Simulation summary

When strontium hydroxide iodide (Sr(OH)I) (space group #12) is calculated with r2SCAN shifted to the HSE06 gap, the absorption threshold for vertical transitions at α = 1 μm⁻¹ is 5.10 eV, the calculated absorption onset relative to the band gap is 0.17 eV, the absorption threshold for vertical transitions at α = 10 μm⁻¹ is 5.83 eV, the absorption coefficient at 589 nm from direct transitions is 0.00 per μm and the photovoltaic efficiency limit of a 0.5 μm film from direct optical transitions is 0.0 %.

We ran r2SCAN+rVV10 shifted to the HSE06 gap on C10H8N4O3S (space group #4) and found that its absorption threshold for vertical transitions at α = 1 μm⁻¹ is 4.39 eV, its calculated absorption onset relative to the band gap is 0.14 eV, its absorption threshold for vertical transitions at α = 10 μm⁻¹ is 4.40 eV, its absorption coefficient at 589 nm from direct transitions is 0.00 per μm and its photovoltaic efficiency limit of a 0.5 μm film from direct optical transitions is 0.0 %.

We ran r2SCAN+rVV10 shifted to the HSE06 gap on ordered CsI0.25Cl0.75 (space group #65) and found that its absorption threshold for vertical transitions at α = 1 μm⁻¹ is 5.46 eV, its calculated absorption onset relative to the band gap is 0.21 eV, its absorption threshold for vertical transitions at α = 10 μm⁻¹ is 5.97 eV, its absorption coefficient at 589 nm from direct transitions is 0.00 per μm and its photovoltaic efficiency limit of a 0.5 μm film from direct optical transitions is 0.0 %.

We ran r2SCAN shifted to the HSE06 gap on Li2GdScF8 (space group #82) and found that its absorption threshold for vertical transitions at α = 1 μm⁻¹ is 9.06 eV, its calculated absorption onset relative to the band gap is 0.23 eV, its absorption threshold for vertical transitions at α = 10 μm⁻¹ is 9.20 eV, its absorption coefficient at 589 nm from direct transitions is 0.00 per μm and its photovoltaic efficiency limit of a 0.5 μm film from direct optical transitions is 0.0 %.

When C16H14Ag2CuN6 (space group C2/c) is calculated with r2SCAN+rVV10 shifted to the HSE06 gap, the absorption threshold for vertical transitions at α = 1 μm⁻¹ is 3.02 eV, the calculated absorption onset relative to the band gap is 0.04 eV, the absorption threshold for vertical transitions at α = 10 μm⁻¹ is 4.66 eV, the absorption coefficient at 589 nm from direct transitions is 0.00 per μm and the photovoltaic efficiency limit of a 0.5 μm film from direct optical transitions is 2.3 %.

We ran r2SCAN shifted to the HSE06 gap on NaLiMnSe2 (space group #156) and found that its absorption threshold for vertical transitions at α = 1 μm⁻¹ is 3.23 eV, its calculated absorption onset relative to the band gap is 0.10 eV, its absorption threshold for vertical transitions at α = 10 μm⁻¹ is 3.44 eV, its absorption coefficient at 589 nm from direct transitions is 0.00 per μm and its photovoltaic efficiency limit of a 0.5 μm film from direct optical transitions is 2.7 %.

We ran r2SCAN+rVV10 shifted to the HSE06 gap on Cs2AgCuCl4 (space group #70) and found that its absorption threshold for vertical transitions at α = 1 μm⁻¹ is 4.04 eV, its calculated absorption onset relative to the band gap is 0.39 eV, its absorption threshold for vertical transitions at α = 10 μm⁻¹ is 5.75 eV, its absorption coefficient at 589 nm from direct transitions is 0.00 per μm and its photovoltaic efficiency limit of a 0.5 μm film from direct optical transitions is 0.1 %.

When C10H7N3 (space group #2) is calculated with r2SCAN+rVV10 shifted to the HSE06 gap, the absorption threshold for vertical transitions at α = 1 μm⁻¹ is 3.65 eV, the calculated absorption onset relative to the band gap is 0.18 eV, the absorption threshold for vertical transitions at α = 10 μm⁻¹ is 3.89 eV, the absorption coefficient at 589 nm from direct transitions is 0.00 per μm and the photovoltaic efficiency limit of a 0.5 μm film from direct optical transitions is 1.0 %.

When hexagonal europium(III) oxide is calculated with r2SCAN shifted to the HSE06 gap, the absorption threshold for vertical transitions at α = 1 μm⁻¹ is 3.03 eV, the calculated absorption onset relative to the band gap is 0.00 eV, the absorption threshold for vertical transitions at α = 10 μm⁻¹ is 3.45 eV, the absorption coefficient at 589 nm from direct transitions is 0.00 per μm and the photovoltaic efficiency limit of a 0.5 μm film from direct optical transitions is 4.2 %.

When C4H6HgN8 (space group #88) is calculated with r2SCAN+rVV10 shifted to the HSE06 gap, the absorption threshold for vertical transitions at α = 1 μm⁻¹ is 5.60 eV, the calculated absorption onset relative to the band gap is 0.19 eV, the absorption threshold for vertical transitions at α = 10 μm⁻¹ is 5.88 eV, the absorption coefficient at 589 nm from direct transitions is 0.00 per μm and the photovoltaic efficiency limit of a 0.5 μm film from direct optical transitions is 0.0 %.

We ran r2SCAN shifted to the HSE06 gap on Cs2TlRuOF5 (space group #107) and found that its absorption threshold for vertical transitions at α = 1 μm⁻¹ is 3.76 eV, its calculated absorption onset relative to the band gap is 0.45 eV, its absorption threshold for vertical transitions at α = 10 μm⁻¹ is 5.75 eV, its absorption coefficient at 589 nm from direct transitions is 0.00 per μm and its photovoltaic efficiency limit of a 0.5 μm film from direct optical transitions is 0.4 %.

When CsAu(IO3)4 (space group #5) is calculated with r2SCAN shifted to the HSE06 gap, the absorption threshold for vertical transitions at α = 1 μm⁻¹ is 3.73 eV, the calculated absorption onset relative to the band gap is 0.02 eV, the absorption threshold for vertical transitions at α = 10 μm⁻¹ is 3.91 eV, the absorption coefficient at 589 nm from direct transitions is 0.00 per μm and the photovoltaic efficiency limit of a 0.5 μm film from direct optical transitions is 0.4 %.

When YBiO3 (space group #62) is calculated with r2SCAN shifted to the HSE06 gap, the absorption threshold for vertical transitions at α = 1 μm⁻¹ is 4.36 eV, the calculated absorption onset relative to the band gap is 0.42 eV, the absorption threshold for vertical transitions at α = 10 μm⁻¹ is 4.53 eV, the absorption coefficient at 589 nm from direct transitions is 0.00 per μm and the photovoltaic efficiency limit of a 0.5 μm film from direct optical transitions is 0.0 %.

We ran r2SCAN+rVV10 shifted to the HSE06 gap on C13H13FO4S (space group #2) and found that its absorption threshold for vertical transitions at α = 1 μm⁻¹ is 4.53 eV, its calculated absorption onset relative to the band gap is 0.08 eV, its absorption threshold for vertical transitions at α = 10 μm⁻¹ is 4.79 eV, its absorption coefficient at 589 nm from direct transitions is 0.00 per μm and its photovoltaic efficiency limit of a 0.5 μm film from direct optical transitions is 0.0 %.

We ran r2SCAN+rVV10 shifted to the HSE06 gap on Ag2InCl5 (space group Cm) and found that its absorption threshold for vertical transitions at α = 1 μm⁻¹ is 3.97 eV, its calculated absorption onset relative to the band gap is 1.10 eV, its absorption threshold for vertical transitions at α = 10 μm⁻¹ is 5.28 eV, its absorption coefficient at 589 nm from direct transitions is 0.00 per μm and its photovoltaic efficiency limit of a 0.5 μm film from direct optical transitions is 0.2 %.

We ran r2SCAN+rVV10 shifted to the HSE06 gap on C6H15ClN2O (space group #4) and found that its absorption threshold for vertical transitions at α = 1 μm⁻¹ is 6.10 eV, its calculated absorption onset relative to the band gap is 0.08 eV, its absorption threshold for vertical transitions at α = 10 μm⁻¹ is 6.65 eV, its absorption coefficient at 589 nm from direct transitions is 0.00 per μm and its photovoltaic efficiency limit of a 0.5 μm film from direct optical transitions is 0.0 %.

When K5HBr4 (space group #139) is calculated with r2SCAN+rVV10 shifted to the HSE06 gap, the absorption threshold for vertical transitions at α = 1 μm⁻¹ is 4.73 eV, the calculated absorption onset relative to the band gap is 0.44 eV, the absorption threshold for vertical transitions at α = 10 μm⁻¹ is 5.00 eV, the absorption coefficient at 589 nm from direct transitions is 0.00 per μm and the photovoltaic efficiency limit of a 0.5 μm film from direct optical transitions is 0.0 %.

We ran r2SCAN+rVV10 shifted to the HSE06 gap on C12H13ClN2OS (space group #2) and found that its absorption threshold for vertical transitions at α = 1 μm⁻¹ is 4.22 eV, its calculated absorption onset relative to the band gap is 0.01 eV, its absorption threshold for vertical transitions at α = 10 μm⁻¹ is 4.32 eV, its absorption coefficient at 589 nm from direct transitions is 0.00 per μm and its photovoltaic efficiency limit of a 0.5 μm film from direct optical transitions is 0.0 %.

When Tl2Sr(SeO3)2 (space group #12) is calculated with r2SCAN+rVV10 shifted to the HSE06 gap, the absorption threshold for vertical transitions at α = 1 μm⁻¹ is 3.90 eV, the calculated absorption onset relative to the band gap is 0.56 eV, the absorption threshold for vertical transitions at α = 10 μm⁻¹ is 4.52 eV, the absorption coefficient at 589 nm from direct transitions is 0.00 per μm and the photovoltaic efficiency limit of a 0.5 μm film from direct optical transitions is 0.1 %.

When CsK2In3Cl6 (space group #12) is calculated with r2SCAN+rVV10 shifted to the HSE06 gap, the absorption threshold for vertical transitions at α = 1 μm⁻¹ is 3.70 eV, the calculated absorption onset relative to the band gap is 0.39 eV, the absorption threshold for vertical transitions at α = 10 μm⁻¹ is 4.37 eV, the absorption coefficient at 589 nm from direct transitions is 0.00 per μm and the photovoltaic efficiency limit of a 0.5 μm film from direct optical transitions is 0.5 %.

We ran r2SCAN+U+rVV10 shifted to the HSE06 gap on Cs3Fe2Cl9 (space group #194) and found that its absorption threshold for vertical transitions at α = 1 μm⁻¹ is 3.31 eV, its calculated absorption onset relative to the band gap is 0.15 eV, its absorption threshold for vertical transitions at α = 10 μm⁻¹ is 3.43 eV, its absorption coefficient at 589 nm from direct transitions is 0.00 per μm and its photovoltaic efficiency limit of a 0.5 μm film from direct optical transitions is 2.2 %.

We ran r2SCAN+U shifted to the HSE06 gap on Ba3MnTi2O8 (space group #164) and found that its absorption threshold for vertical transitions at α = 1 μm⁻¹ is 4.89 eV, its calculated absorption onset relative to the band gap is 0.44 eV, its absorption threshold for vertical transitions at α = 10 μm⁻¹ is 4.96 eV, its absorption coefficient at 589 nm from direct transitions is 0.00 per μm and its photovoltaic efficiency limit of a 0.5 μm film from direct optical transitions is 0.0 %.

When AcZnIO6 (space group P312) is calculated with r2SCAN shifted to the HSE06 gap, the absorption threshold for vertical transitions at α = 1 μm⁻¹ is 4.88 eV, the calculated absorption onset relative to the band gap is 0.80 eV, the absorption threshold for vertical transitions at α = 10 μm⁻¹ is 5.69 eV, the absorption coefficient at 589 nm from direct transitions is 0.00 per μm and the photovoltaic efficiency limit of a 0.5 μm film from direct optical transitions is 0.0 %.

We ran r2SCAN shifted to the HSE06 gap on lithium cyanamide (Li2CN2) (space group #139) and found that its absorption threshold for vertical transitions at α = 1 μm⁻¹ is 6.67 eV, its calculated absorption onset relative to the band gap is 1.78 eV, its absorption threshold for vertical transitions at α = 10 μm⁻¹ is 6.74 eV, its absorption coefficient at 589 nm from direct transitions is 0.00 per μm and its photovoltaic efficiency limit of a 0.5 μm film from direct optical transitions is 0.0 %.